DFT results

Calculations on WMoN2 (space group C2/m, monoclinic) with PBEsol yield a volume per atom of 10 Å^3/atom.
With PBEsol, we obtain for InAlO3 (space group R32, rhombohedral) (-2% biaxial strain in the (10-10) plane) a volume per atom of 10 Å^3/atom.
Calculations on Mo2ZrN3 (space group P-3m1, trigonal) (-2% biaxial strain in the (0001) plane) with PBE yield a volume per atom of 10 Å^3/atom.
With PBE, we obtain for InGa2Al2P5 (space group Cm, monoclinic) a volume per atom of 22 Å^3/atom.